First-principles data

With HSE06@PBE, we obtain for F₃SnTl [Pm3̄m, #221] a computed smallest direct gap of 2.213 eV.
With HSE06@PBE, we obtain for a 2D slab of Ga₃S₂Te (uniaxially strained in-plane by +3%, normal to a shortest lattice vector, remaining dimensions unchanged) a computed smallest direct gap of 2.143 eV.
Calculations on O₁₀Ta₃V [Pm, #6] (+2% axial strain in the [100] direction) with GGA-PBE yield a computed smallest direct gap of 1.544 eV.
Calculations on AlBNP [P3m1, #156] ((0001) in-plane biaxial strain of +2%, no out-of-plane cell relaxation) with DFT-LDA yield a computed smallest direct gap of 1.139 eV.
Calculations on InGaP2 [Cm] with HSE06@PBE yield a computed smallest direct gap of 1.859 eV. Experimentally, Ga0.5In0.5P (alloy, F-43m) has a band gap of 1.9 eV (298 K, direct, disordered, lattice-matched to GaAs, spectroscopic ellipsometry).
Calculations on Al₅P₃Sb₂ [R3m, #160] with PBE+D3(BJ) yield a computed smallest direct gap of 0.483 eV.
Calculations on YGa2Al3N6 [P3m1] (+1% biaxial strain in the (11-20) plane) with GLLB-SC yield a computed smallest direct gap of 3.549 eV.
Calculations on Cd₆SSe₂Te₃ [P3m1, #156] with rev-vdW-DF2 (remark: doubtful: the gap is so narrow that the bands may be crossed or inverted) yield a computed smallest direct gap of 0.086 eV.
With DFT-LDA, we obtain for Sc3AlN4 [C2/m] (remark: doubtful: the gap is so narrow that the bands may be crossed or inverted) a computed smallest direct gap of 0.206 eV.
With vdW-DF, we obtain for ZnO [F-43m] a computed smallest direct gap of 1.010 eV. Measurements on it find a band gap of 3.27 eV (zinc blende).
Calculations on double perovskite Ba2ScNbO6 [Fm-3m] with HSE06 hybrid DFT yield a computed smallest direct gap of 4.235 eV.
With HSE06 hybrid DFT, we obtain for HfO₆PbSrTi [Pmm2, #25] (same cell size and shape as BaSrHfTiO₆) a computed smallest direct gap of 4.424 eV.